A La atom occupying a Ba lattice site (La(Ba)) in KBa₄Sb₃O [Fmmm, No. 69] (1 out of 16) was studied in r2SCAN+D3(BJ), where its net spin moment of the cell equals 1 μB and its largest spin moment on one atom equals 0.070 μB.

Within DFT (r2SCAN), a neutral vacant O site (Va(O)) (site 1 of 3) in HfTi₃O₈ [C222, No. 21] (36 atoms per supercell) is found to have a net spin moment of the cell of 0.001 μB and a largest spin moment on one atom of 0.002 μB.

Within HSEsol, a Mn atom occupying an Al lattice site (Mn(Al)) (site 1 of 2) in GaAlN₂ [P3m1, No. 156] (1 out of 8) (remark: doubtful) is found to have a net spin moment of the cell of 4 μB.

Cd substituting for Mn in MnS [R-3m] (1 in 14) was studied in DFT (r2SCAN), where its net spin moment of the cell equals 5 μB and its largest spin moment on one atom equals 4.348 μB.

Within DFT-PBE, the neutral P self-interstitial (Pᵢ) in Al₂PAs [R3m, No. 160] (biaxially strained by +1.2% in the (0001) plane ({111} in cubic notation), cell of 28 atoms) is found to have a net spin moment of the cell of 1 μB and a largest spin moment on one atom of 0.129 μB.

Within DFT (r2SCAN), a neutral H interstitial in Si3Ge2Sn [P3m1] (under +1% of biaxial strain in the (0001) plane (on the ordered crystal's own axes), 24-atom cell) (remark: doubtful) is found to have a net spin moment of the cell of 0.334 μB and a largest spin moment on one atom of 0.034 μB.

Within DFT (LDA), a neutral vacant Bi site (Va(Bi)) in Sc₂BiAlO₆ [R3, No. 146] (40 atoms per supercell) is found to have a net spin moment of the cell of 1 μB and a largest spin moment on one atom of 0.166 μB.

A Nb atom occupying a Si lattice site (Nb(Si)) in stishovite (silicon dioxide) [P4₂/mnm, No. 136] (1 out of 8) was studied in DFT-PBE, where its net spin moment of the cell equals 1 μB and its largest spin moment on one atom equals 0.425 μB.

A Cu atom occupying a Zn lattice site (Cu(Zn)) (site 2 of 2) in MgZnO₂ [P3m1, No. 156] (1 out of 8) was studied in DFT-PBEsol, where its net spin moment of the cell equals 1 μB and its largest spin moment on one atom equals 0.568 μB.

A neutral vacant Mo site (Va(Mo)) (site 1 of 2) in W₂Mo₂S₇Se [P3m1, No. 156] (36 atoms per supercell) was studied in r2SCAN+D3(BJ) (remark: doubtful: the moment doesn't fit the electron count, so bands are partly filled on this k-mesh), where its net spin moment of the cell equals 1.001 μB and its largest spin moment on one atom equals 0.128 μB.

A S atom occupying a N lattice site (S(N)) (site 1 of 2) in β-silicon nitride (1 out of 16) was studied in DFT-PBE, where its net spin moment of the cell equals 0.999 μB and its largest spin moment on one atom equals 0.095 μB.

Neutral Li at an interstitial site (Liᵢ) in ScYSi₂O₇ [C2, No. 5] (33 atoms per supercell) was studied in DFT-PBE, where its net spin moment of the cell equals 0.928 μB and its largest spin moment on one atom equals 0.225 μB.

A Ga atom occupying a Cd lattice site (Ga(Cd)) (site 2 of 3) in MgCd₃Te₄ [R3m, No. 160] (1 out of 12) was studied in DFT (r2SCAN) (remark: doubtful: the moment doesn't fit the electron count, so bands are partly filled on this k-mesh), where its net spin moment of the cell equals 0.630 μB and its largest spin moment on one atom equals 0.135 μB.

Within DFT-PBE, the neutral O self-interstitial (Oᵢ) in dicopper oxide [Pn-3m, No. 224] (24 atoms per supercell) is found to have a net spin moment of the cell of 1.947 μB and a largest spin moment on one atom of 0.375 μB.

A neutral Ga-on-As antisite in luzonite-type In3GaAs4 [P-43m] (32-atom cell) was studied in DFT (LDA) (remark: doubtful: the moment doesn't fit the electron count, so bands are partly filled on this k-mesh), where its net spin moment of the cell equals 0.844 μB and its largest spin moment on one atom equals 0.081 μB.

Within TPSS, an In atom occupying a Pd lattice site (In(Pd)) in PdNi [R-3m, No. 166] (25% In doping) (remark: doubtful) is found to have a net spin moment of the cell of 2.449 μB.

Within DFT-PBE, a neutral Ni vacancy in RbNiCl3 [P63/mmc] (30-atom cell) is found to have a net spin moment of the cell of 8 μB and a largest spin moment on one atom of 1.381 μB.

Sb substituting for Ti in PbLa2TiO6 [R-3] (1 in 4) was studied in DFT-PBE, where its net spin moment of the cell equals 1 μB and its largest spin moment on one atom equals 0.063 μB.

Within PBE+D3(BJ), a S atom occupying a Br lattice site (S(Br)) in Cs₂ClBr [P4/mmm, No. 123] (+1.2% biaxial strain in the (001) plane, 1/8 doping) is found to have a net spin moment of the cell of 1 μB and a largest spin moment on one atom of 0.881 μB.

Within DFT-PBE, an As atom occupying a Te lattice site (As(Te)) (next to 3 Mo) in WMoS₃Te [P3m1, No. 156] (16.7% As doping) (remark: doubtful) is found to have a net spin moment of the cell of 0.000 μB and a largest spin moment on one atom of 0.000 μB.

Within DFT-PBEsol, As substituting for Se in zinc-blende MgSe [F-43m] (1 in 16) is found to have a net spin moment of the cell of 0.998 μB and a largest spin moment on one atom of 0.267 μB.

A neutral Hf vacancy (site 1 of 2) in Hf3ZrO8 [Pmm2] (24-atom cell) was studied in rSCAN, where its net spin moment of the cell equals 4 μB and its largest spin moment on one atom equals 0.868 μB.

A neutral vacant Al site (Va(Al)) in Sc₃AlN₄ [C2/m, No. 12] (32 atoms per supercell) was studied in DFT (r2SCAN) (remark: doubtful: the moment doesn't fit the electron count, so bands are partly filled on this k-mesh), where its net spin moment of the cell equals 1.813 μB and its largest spin moment on one atom equals 0.195 μB.

A neutral vacant Sn site (Va(Sn)) (site 3 of 3) in Sn₃GeO₈ [Pmmm, No. 47] (24 atoms per supercell) was studied in DFT-PBEsol, where its net spin moment of the cell equals 3.963 μB and its largest spin moment on one atom equals 0.469 μB.

A neutral vacant Na site (Va(Na)) in Na₂ClBr [R-3m, No. 166] (28 atoms per supercell) was studied in DFT (LDA) (remark: doubtful: the moment doesn't fit the electron count, so bands are partly filled on this k-mesh), where its net spin moment of the cell equals 0.789 μB and its largest spin moment on one atom equals 0.103 μB.

Within HSEsol, a neutral vacant N site (Va(N)) (next to 4 Ga) in Ga₂AlN₃ [P6₃mc, No. 186] (48 atoms per supercell) (remark: doubtful) is found to have a net spin moment of the cell of 0.500 μB and a largest spin moment on one atom of 0.026 μB.

Within DFT-PBE, a Ti atom occupying a Sc lattice site (Ti(Sc)) in scandium tantalate [C2/c, No. 15] (1 out of 4) is found to have a net spin moment of the cell of 1 μB and a largest spin moment on one atom of 0.681 μB.

Within rSCAN, a neutral vacant N site (Va(N)) in NaNCO [R3m, No. 160] (32 atoms per supercell) is found to have a net spin moment of the cell of 1 μB and a largest spin moment on one atom of 0.327 μB.

Within MS2, a neutral vacant Cd site (Va(Cd)) in rubidium tetrachlorocadmate [I4/mmm, No. 139] (35 atoms per supercell) is found to have a net spin moment of the cell of 2 μB and a largest spin moment on one atom of 0.219 μB.

The neutral Bi self-interstitial (Biᵢ) in LuBi₂O₄Cl [P4/mmm, No. 123] (32 atoms per supercell) was studied in PBE+D4, where its net spin moment of the cell equals 0.999 μB and its largest spin moment on one atom equals 0.771 μB.

Within PBE+D3, neutral In on the As site (In(As)) in InAlAsSb [R3m, No. 160] (28 atoms per supercell) (remark: doubtful: the moment doesn't fit the electron count, so bands are partly filled on this k-mesh) is found to have a net spin moment of the cell of 1.044 μB and a largest spin moment on one atom of 0.289 μB.

Within r2SCAN+rVV10, a Sb atom occupying a Zn lattice site (Sb(Zn)) (site 2 of 2) in MgZn₃Te₄ [Pmm2, No. 25] (1 out of 12) is found to have a net spin moment of the cell of 1 μB and a largest spin moment on one atom of 0.284 μB.